Calculated properties

| crystal | symmetry | system | theory | remark | γ_surf [J/m^2] |
|---|---|---|---|---|---|
| GeSiO₄(1 1 2) slab | C222₁ | - | PBEsol | may be polar | 1.4 |
| barium stannate(10-10) slab | P6₃/mmc | - | r2SCAN | - | 1.2 |
| GdAl intermetallic | Pbcm | (1 2 0) facet | r2SCAN | - | 1.2 |
| tantalum gallium nitride (Ta₃Ga₂N) | P4₁32 | (3 1 0) facet | r2SCAN | - | 2.1 |
| magnesium mercury sulfide (Mg₂HgS₃) | Cmc2₁ | (1 0 0) facet | r²SCAN+rVV10 | - | 0.5 |
| Mg₁₂Sb₆ON₁₇(1 0 -1) slab | P1 | - | r2SCAN | may be polar | 1.4 |
| Li₂Ba₂CdTe₂SeF₂(1 0 5) slab | Imm2 | - | r2SCAN | may be polar | 0.4 |
| aluminum molybdenum oxide (Al₃MoO₆) | P2₁/m | (1 0 0) facet | r²SCAN+U | - | 0.9 |
| Hf₂W₃Ru intermetallic | R-3m | (0001) facet | r2SCAN | - | 3.1 |
| Pd₈BrF₁₅(12-32) slab | R3 | - | r2SCAN | may be polar | 0.6 |
| copper tantalum niobium sulfide (Cu₁₅TaNb₄S₂₀) | P-42m | (0 0 1) facet | r2SCAN | - | 0.5 |
| Rh11PdIn20Ga4Te4 | Amm2 | (111) surface | r2SCAN | - | 0.9 |
| scandium vanadium carbide (Sc₃V₇C₈) | I4/m | (1 0 0) facet | PBEsol | - | 2.4 |
| Ti₄Re₃Pd intermetallic | P4/mmm | (1 0 2) facet | r2SCAN | - | 3.0 |
| titanium chromium carbide (Ti₂CrC₃) | P6₃/mmc | (10-12) facet | r2SCAN | - | 2.5 |
| ScNi₃ intermetallic | R-3m | (11-26) facet | r2SCAN | - | 2.1 |
| Zn₂SnSiP₄(1 1 0) slab | I-4 | - | r2SCAN | - | 0.9 |
| TaGa2Al | I4/mmm | (101) surface | r2SCAN | - | 1.6 |
| B₆O₃N₄(0001) slab | P31m | - | r2SCAN | - | 0.1 |
| Ag₂SeS(1 0 0) slab | I-42d | - | r2SCAN | - | 0.1 |
| Li2MgZnAs2 | I-42d | (112) surface | r2SCAN | - | 0.6 |
| tantalum cobalt silicide (Ta₂Co₃Si) | P6₃/mmc | (10-12) facet | r2SCAN | - | 2.9 |
| K₃Ca₁₂Bi₄Se₃Br₉(12-32) slab | R32 | - | r2SCAN | - | 0.3 |
| chromium gold silicide (Cr₃Au₂Si₆) | Immm | (0 0 1) facet, different cut, spin-unpolarized | r2SCAN | - | 1.2 |